Computed values

Rb2MgFeH6 in P-3m1 / LDA (remark: doubtful) / hole effective mass (harmonic mean over directions) 9.224 m₀